Calculated properties

crystal; space group; theory; remark; result
Cu3 S1 Se3 Ta1; No. 160; r2SCAN + spin-orbit coupling; -; intrinsic carrier concentration at 900 K 4.7e+15 cm^-3
SrCaSi; Pnma; HSE06 + spin-orbit coupling; -; "intrinsic carrier concentration at 600 K 1.2e+16 cm^-3; intrinsic carrier concentration at 900 K 4.5e+17 cm^-3"
LiMg2Tl; Fm-3m; HSE06 + spin-orbit coupling; -; "intrinsic carrier concentration at 300 K 1.4e+21 cm^-3; intrinsic carrier concentration at 600 K 1.4e+21 cm^-3; intrinsic carrier concentration at 900 K 1.5e+21 cm^-3"
Se1 Sn4 Te3; No. 65; HSE06 + spin-orbit coupling; -; "intrinsic carrier concentration at 300 K 3.8e+18 cm^-3; intrinsic carrier concentration at 600 K 1e+19 cm^-3; intrinsic carrier concentration at 900 K 2.4e+19 cm^-3"
RuAl2; Fddd; r2SCAN + spin-orbit coupling; The undoped crystal's own electrons and holes change the coefficient by 10 μV/K or more up to 10¹⁸ per cm³ at 300 K, up to 10¹⁹ at 600 K and up to 10¹⁹ at 900 K, and the second set's often at heavier doping and lower temperature too. Those values hang on the gap, and on giving electrons and holes the same relaxation time. HSE06 gives these bands a gap of 0.58 eV; "intrinsic carrier concentration at 300 K 7.2e+17 cm^-3; intrinsic carrier concentration at 600 K 9.1e+18 cm^-3; intrinsic carrier concentration at 900 K 2.9e+19 cm^-3"
Au1 Bi1 O1 S1; No. 12; HSE06 + spin-orbit coupling; -; "intrinsic carrier concentration at 300 K 2.4e+18 cm^-3; intrinsic carrier concentration at 600 K 1e+19 cm^-3; intrinsic carrier concentration at 900 K 2.2e+19 cm^-3"
Cd1 Hg1 Se1 Te1; No. 160; r2SCAN + spin-orbit coupling; The undoped crystal's own electrons and holes change the coefficient by 10 μV/K or more up to 10¹⁹ per cm³ at 300 K, up to 10¹⁹ at 600 K and up to 10²⁰ at 900 K, and the second set's often at heavier doping and lower temperature too. Those values, of which some even have their sign reversed, hang on the overlap, and on giving electrons and holes the same relaxation time. r2SCAN can close a real gap. HSE06 gives these bands a gap of 0.10 eV; "intrinsic carrier concentration at 300 K 1.2e+18 cm^-3; intrinsic carrier concentration at 600 K 4.6e+18 cm^-3; intrinsic carrier concentration at 900 K 1e+19 cm^-3"
Hg4 S1 Se3; No. 31; r2SCAN + spin-orbit coupling; The undoped crystal's own electrons and holes change the coefficient by 10 μV/K or more up to 10¹⁹ per cm³ at 300 K, up to 10²⁰ at 600 K and up to 10²⁰ at 900 K, and the second set's often at heavier doping and lower temperature too. Those values, of which some even have their sign reversed, hang on the gap, and on giving electrons and holes the same relaxation time. r2SCAN usually makes a gap too narrow. HSE06 gives these bands a gap of 0.01 eV; "intrinsic carrier concentration at 300 K 2.6e+18 cm^-3; intrinsic carrier concentration at 600 K 8.3e+18 cm^-3; intrinsic carrier concentration at 900 K 1.7e+19 cm^-3"